We ran PBE on orthorhombic ordered AlSe0.5S0.5 (Pmn2_1) (uniaxial [100] strain of -0.8%) and found that its volume is 25 Å³/atom.

We ran PBEsol on orthorhombic HfZrSi2O8 (Amm2) and found that its hole mass (harmonic mean over directions) is 1.465 m_e.